First-principles data

initially bare α-quartz SiO2(0001), closed by siloxane bridges, after replacing 7.0 O per nm² by S, 1.44 nm² surface cell | r²SCAN+rVV10 | shift of the vacuum level from the unmodified surface (against the potential deep in the slab) 0.00 eV
W(CO)₆/m-HfO₂(001) (clean surface), undissociated, 0.95 molecules/nm² | r²SCAN+rVV10 (remark: the surface is metastable, as it has a lower form; a bond of the surface opens) | shortest bond from adsorbate O to surface Hf 2.09 Å | shortest bond from adsorbate C to surface O 1.27 Å | largest change in C-O bond length on adsorption 0.227 Å | largest change in W-C bond length on adsorption 0.135 Å